DFT results

Compound, System, Method, Remark, "σ_peak (O K-edge absorption, 1st of 3 peaks) [Mb]", Peak absorption cross section at the oxygen K edge (2nd peak out of 3) [Mb], O K-edge absorption cross section at the 3rd of 3 peaks [Mb]
low-density amorphous structure of InGaZnO4 at 4.75 grams per cubic centimetre, "O atom (neighbours Zn at 1.84 Å (which has 3 O), Zn at 1.91 Å (4 O), In at 2.02 Å (4 O)), defect-free, quenched sample 6, rearranged to a lower form, 1 eV broadening, energy scale calibrated to ZnO's measured peak", r²SCAN with a full core hole, not checked against measurements; a learned potential made the glass, 1.08, 0.70, 0.50